compound  method  remark  adsorption energy at the step foot, relative to the free atom (negative = bound) [eV]
a single Al adatom at a B step (with a triangular microfacet), with W in every second site of its edge, of Al(111)  r2SCAN+rVV10  this method missed its lab check on metal adatoms; the added element's arrangement is assumed  -4.030
a single Sn adatom at a B step (with a triangular microfacet) of Hf(0001)  r2SCAN+rVV10  this method missed its lab check on metal adatoms; the slab's magnetism may be an artefact  -5.203
isolated Fe adatom at a close-packed step edge of Pt(100)  RPBE  the same calculation in r2SCAN+rVV10 missed its lab check on metal adatoms  -4.723
isolated Mo adatom at the A-type step (square microfacet) of Ti(0001)  PBEsol  the same calculation in r2SCAN+rVV10 missed its lab check on metal adatoms; the adatom is metastable, as it's lower once it enters or rearranges the surface  -6.400
a single Sn adatom at a B step (with a triangular microfacet) of Au(111)  r2SCAN+rVV10  this method missed its lab check on metal adatoms  -4.410
lone Re adatom at a B-type step edge on the Re(0001) surface  PBEsol  the same calculation in r2SCAN+rVV10 missed its lab check on metal adatoms  -7.897
isolated Fe adatom at a close-packed step edge of Nb(110)  r2SCAN+rVV10  this method missed its lab check on metal adatoms; the adatom is metastable, as it's lower once it enters or rearranges the surface; the slab's magnetism may be an artefact  -4.526